Computed values

According to r²SCAN, Au3In3S3Te2Se (space group Cm) has a calculated band gap of 0.00 eV.
According to HSE, the (100) surface of ZrCoSi (space group P4/nmm) (9.3 Å film) has a calculated band gap of 0.00 eV.